Simulation summary

| compound | symmetry | case | theory | remark | result |
|---|---|---|---|---|---|
| Mg$_{2}$ZrAu$_{2}$Ga$_{2}$ | C2/m | - | PET-MAD-S 1.6 (machine-learned potential) | - | V/N 18.6 Å³/atom |
| Mn$_{3}$Se$_{4}$Te$_{2}$ | P3m1 | Te$_{Se}^{×}$ defect (site 1 of 4), 36-atom supercell, referenced to the pure elements | rMS-RPBEl | doubtful: it includes the strain energy of another functional's geometry | formation energy 0.21 eV |
| (11$\bar{2}$0) MgCuAs surface | P3m1 | 6.2 Å slab | AM05 | - | valence band maximum below the vacuum level 4.21 eV |
| (100) Y$_{3}$PSb$_{2}$ surface | I4/mmm | 8.4 Å slab | r²SCAN | - | surface energy 1.13 J/m² |
| PdPtPTe3 | C2/m | - | HSE12 | - | density of states N(E) averaged over approximately E$_{F}$ ± 0.4 eV 0.252 states/eV per atom |
| WPt6Zn | P4/mmm | neutral Pt-on-Zn antisite, 32-atom cell | r²SCAN | - | mean outward relaxation of the nearest neighbours around the defect 0.021 Å; maximum atomic displacement in the host lattice 0.031 Å |
| VCu$_{3}$Ru$_{5}$ | Imm2 | - | HSE | - | density of states N(E) averaged over approximately E$_{F}$ ± 0.4 eV 0.595 states/eV per atom |
| TaPt$_{2}$S$_{2}$Se$_{4}$ | Cm | freestanding sheet, 1 layer thick | r2SCAN+D3(BJ) | - | energy of cleavage 0.48 J/m² |
| (001) IrNi surface | I4$_{1}$/amd | 7.5 Å slab | r2SCAN+rVV10 | - | E$_{vac}$ − E$_{F}$ 5.47 eV |
| Ba$_{6}$S$_{5}$ | C2/m | - | r²SCAN | - | V/N 36.3 Å³/atom |
| Cs2TlMnCl6 | Fm-3m | neutral Cl vacancy, 40-atom cell, from the pure elements | r2SCAN+rVV10 | - | formation energy 1.37 eV |
| Zn$_{2}$SiO$_{4}$-V | - | B$_{Si}$ defect, substitution level 1/4 | r2SCAN+D3(BJ) | doubtful: the moment doesn't fit the electron count, so bands are partly filled on this k-mesh | net μ$_{spin}$ per cell 0.514 Bohr magnetons; highest spin moment of any atom 0.087 Bohr magnetons |